First-principles data

bare amorphous HfO2, reaction Hf(NMe2)4 → Hf(NMe2)3* + NMe2* (Hf(NMe2)4 = tetrakis(dimethylamido)hafnium) at a full inhibitor layer of aniline (bound by aniline → C6H6N* + H*; 1.7 per nm²), less one molecule per cell,, 1.19 nm² cell, gas at 10 Pa / transition-state theory on rev-vdW-DF2//r²SCAN+rVV10 (remark: not checked against measurements; from a constrained structure, not a true saddle; one patch of a glass that a learned potential made; the constraint may raise the top; the reference layer relaxed to a lower form; with estimated vibrations) / Ea(from adsorbed state, 250 °C) in the Arrhenius rate law: 0.90 eV / log10[k(250 °C)/s⁻¹] for the adsorbed precursor state reacting: 4.4 / log10 of the reactive sticking coefficient at 250 °C: 0.0
methylated amorphous SiO2 with 2.8 Si-CH3/nm² and 1.4 OH/nm² (model of SiOCH), reaction O-H* + NiCp2 → O-Ni(C5H5)* + CpH (NiCp2 = bis(cyclopentadienyl)nickel) at a full inhibitor layer of (dimethylamino)trimethylsilane (bound by SiMe3(NMe2) + H* → SiC3H9* + C2H7N; 0.7 per nm²), 1.45 nm² supercell, gas pressure 10 Pa / transition-state theory on rev-vdW-DF2//r²SCAN+rVV10 (remark: not checked against measurements; one patch of a glass that a learned potential made; the slab may have a lower form; with estimated vibrations) / Ea(from adsorbed state, 250 °C) in the Arrhenius rate law: 1.17 eV / log10[k(250 °C)/s⁻¹] for the adsorbed precursor state reacting: 0.4 / common logarithm of the rate coefficient for the reverse process (per second) at 250 °C: 6.8 / kB T² d ln k_des/dT for the gaseous product at 250 °C: 0.75 eV / log10 k_des (k_des in s⁻¹) for the gaseous product at 250 °C: 9.6 / log10 of the reactive sticking coefficient at 250 °C: -11.7